{"compound": "1T-titanium(IV) telluride", "space_group": "P-3m1", "system": "+1% strain along [11-20], no Poisson relaxation", "method": "r2SCAN+D3(BJ)", "DOS within ~0.2 eV of EF [states/eV per atom]": 0.422, "Fermi velocity averaged over the Fermi surface [10⁵ m/s]": 3.933, "energy relative to the unstrained structure [meV atom⁻¹]": 0.657, "tension-positive uniaxial stress [GPa]": 0.799}
{"compound": "V2CAs2", "space_group": "R-3m", "system": "(0001)-plane biaxial strain: +1.5%", "method": "N12", "remark": "doubtful: the average over energy may be far from the value at the Fermi level itself, and can even change the other way", "DOS within ~0.2 eV of EF [states/eV per atom]": 0.645}